BaGa2As2 (P2/m)
functional: r2SCAN+rVV10
nearest neighbours (Ga–Ga): 2.40 Å
nearest neighbours (Ga–As): 2.50 Å
nearest neighbours (Ba–As): 3.19 Å

Y4Pd3Pt (Pm)
functional: r2SCAN meta-GGA
nearest neighbours (Y–Pd): 2.87 Å
nearest neighbours (Pd–Pd): 2.88 Å
nearest neighbours (Y–Pt): 2.89 Å

HfTi<sub>2</sub> (Cmcm, no. 63)
functional: r2SCAN meta-GGA
nearest neighbours (Ti–Ti): 2.89 Å
nearest neighbours (Hf–Ti): 2.96 Å

SrRhSn (P4/nmm, no. 129)
functional: r2SCAN meta-GGA
nearest neighbours (Rh–Sn): 2.68 Å
nearest neighbours (Sr–Rh): 3.27 Å

NdZnIn (P63/mmc)
functional: r2SCAN meta-GGA
nearest neighbours (Zn–In): 2.70 Å
nearest neighbours (Nd–Zn): 3.32 Å

CaMgPt<sub>2</sub>Al (I-4m2, no. 119)
functional: r2SCAN meta-GGA
nearest neighbours (Mg–Pt): 2.58 Å
nearest neighbours (Pt–Al): 2.58 Å
nearest neighbours (Ca–Pt): 3.19 Å

C13H18Cl2FeN4O (P1)
functional: r2SCAN+rVV10
nearest neighbours (N–H): 1.02 Å
nearest neighbours (H–C): 1.08 Å
nearest neighbours (N–C): 1.16 Å
nearest neighbours (C–O): 1.25 Å
nearest neighbours (N–Fe): 2.09 Å
nearest neighbours (H–Cl): 2.19 Å

Sr2Ag3In4Ga (P-4m2)
functional: r2SCAN meta-GGA
nearest neighbours (Ag–In): 2.73 Å
nearest neighbours (In–Ga): 2.78 Å
nearest neighbours (Sr–Ag): 3.53 Å

MnIrCuGa (F-43m, no. 216)
functional: r2SCAN meta-GGA
nearest neighbours (Ir–Ga): 2.60 Å
nearest neighbours (Mn–Cu): 2.60 Å
nearest neighbours (Mn–Ir): 2.60 Å

YScAu<sub>4</sub>Zn<sub>2</sub> (R-3m, no. 166)
functional: r2SCAN meta-GGA
nearest neighbours (Au–Zn): 2.75 Å
nearest neighbours (Sc–Au): 2.76 Å
nearest neighbours (Y–Au): 2.97 Å

K2SrNpSe4 (P2/m)
functional: r2SCAN+rVV10
nearest neighbours (Np–Se): 2.80 Å
nearest neighbours (Sr–Se): 3.07 Å
nearest neighbours (K–Se): 3.22 Å

Ti<sub>2</sub>PdN (R3m, no. 160)
functional: r2SCAN meta-GGA
nearest neighbours (Ti–N): 2.06 Å
nearest neighbours (Ti–Pd): 2.75 Å

KNaPuCl<sub>6</sub> (P-31c, no. 163)
functional: r2SCAN+U
nearest neighbours (Pu–Cl): 2.61 Å
nearest neighbours (Na–Cl): 2.80 Å
nearest neighbours (K–Cl): 3.15 Å

ScZrFeRh (P4mm, no. 99)
functional: r2SCAN meta-GGA
nearest neighbours (Zr–Fe): 2.70 Å
nearest neighbours (Sc–Fe): 2.78 Å
nearest neighbours (Sc–Rh): 2.80 Å

Tl<sub>7</sub>SbH<sub>12</sub> (Pm, no. 6)
functional: r2SCAN meta-GGA
nearest neighbours (H–H): 0.74 Å
nearest neighbours (Tl–Tl): 3.17 Å
nearest neighbours (Tl–Sb): 3.25 Å

C<sub>12</sub>H<sub>16</sub>Cl<sub>2</sub>CuN<sub>4</sub>O<sub>8</sub> (P-1, no. 2)
functional: r2SCAN+rVV10
nearest neighbours (N–H): 1.02 Å
nearest neighbours (H–C): 1.08 Å
nearest neighbours (N–C): 1.34 Å
nearest neighbours (O–Cl): 1.44 Å
nearest neighbours (N–Cu): 1.99 Å

C<sub>12</sub>H<sub>8</sub>MnN<sub>2</sub>O<sub>4</sub> (C2/c, no. 15)
functional: r2SCAN+rVV10
nearest neighbours (H–C): 1.08 Å
nearest neighbours (C–O): 1.25 Å
nearest neighbours (N–C): 1.34 Å
nearest neighbours (C–C): 1.39 Å
nearest neighbours (Mn–O): 2.11 Å

Li<sub>2</sub>B<sub>10</sub>H<sub>10</sub> (P6<sub>4</sub>22, no. 181)
functional: r2SCAN meta-GGA
nearest neighbours (B–H): 1.20 Å
nearest neighbours (Li–H): 2.03 Å

Cs2KLuSb2 (Ibam)
functional: r2SCAN+rVV10
nearest neighbours (Lu–Sb): 2.99 Å
nearest neighbours (K–Sb): 3.48 Å
nearest neighbours (Cs–Sb): 3.86 Å

Hf<sub>2</sub>ZnAl (Amm2, no. 38)
functional: r2SCAN meta-GGA
nearest neighbours (Zn–Al): 2.54 Å
nearest neighbours (Hf–Zn): 2.85 Å
nearest neighbours (Hf–Al): 2.86 Å

Rb2ScV3F12 (R-3m)
functional: r2SCAN+U
nearest neighbours (V–F): 2.00 Å
nearest neighbours (Sc–F): 2.01 Å
nearest neighbours (Rb–F): 3.08 Å

Ba<sub>8</sub>Au<sub>2</sub>Ga (Cm, no. 8)
functional: r2SCAN meta-GGA
nearest neighbours (Ba–Au): 3.24 Å
nearest neighbours (Ba–Ga): 3.38 Å

YO2 (P-1)
functional: r2SCAN meta-GGA
nearest neighbours (O–O): 1.34 Å
nearest neighbours (Y–O): 2.20 Å

Mg<sub>2</sub>Au<sub>4</sub>GaSn (R-3m, no. 166)
functional: r2SCAN meta-GGA
nearest neighbours (Au–Ga): 2.73 Å
nearest neighbours (Mg–Au): 2.77 Å
nearest neighbours (Au–Sn): 2.93 Å

CoRh<sub>5</sub>Al<sub>4</sub> (P4/mmm, no. 123)
functional: r2SCAN meta-GGA
nearest neighbours (Rh–Al): 2.53 Å
nearest neighbours (Co–Rh): 2.61 Å

Ba<sub>5</sub>InTe<sub>6</sub> (C2/m, no. 12)
functional: r2SCAN+rVV10
nearest neighbours (In–Te): 3.31 Å
nearest neighbours (Ba–Te): 3.45 Å

Ca<sub>3</sub>Cu<sub>6</sub>Ga<sub>2</sub> (Im-3m, no. 229)
functional: r2SCAN meta-GGA
nearest neighbours (Cu–Ga): 2.51 Å
nearest neighbours (Ca–Cu): 2.94 Å

Y2Ti4Ga3N3 (C2/c)
functional: r2SCAN meta-GGA
nearest neighbours (Ti–N): 2.07 Å
nearest neighbours (Y–N): 2.40 Å
nearest neighbours (Ga–Ga): 2.73 Å

Cd4Te3S (Pmn21)
functional: r2SCAN+rVV10
nearest neighbours (Cd–S): 2.54 Å
nearest neighbours (Cd–Te): 2.81 Å

C<sub>8</sub>H<sub>3</sub>Cl<sub>2</sub>CuNO<sub>4</sub> (P2<sub>1</sub>/c, no. 14)
functional: r2SCAN+rVV10
nearest neighbours (C–H): 1.09 Å
nearest neighbours (C–N): 1.15 Å
nearest neighbours (C–O): 1.26 Å
nearest neighbours (C–C): 1.39 Å
nearest neighbours (C–Cl): 1.72 Å
nearest neighbours (Cu–O): 1.94 Å

La<sub>2</sub>Cu<sub>3</sub>Ga (Pmm2, no. 25)
functional: r2SCAN meta-GGA
nearest neighbours (Cu–Ga): 2.50 Å
nearest neighbours (Cu–Cu): 2.53 Å
nearest neighbours (La–Cu): 3.14 Å

ordered SrNi<sub>2</sub>Sn<sub>0.5</sub>Ge<sub>1.5</sub> (P-4m2, no. 115)
functional: r2SCAN meta-GGA
nearest neighbours (Ni–Ge): 2.41 Å
nearest neighbours (Ni–Sn): 2.54 Å
nearest neighbours (Sr–Ni): 3.21 Å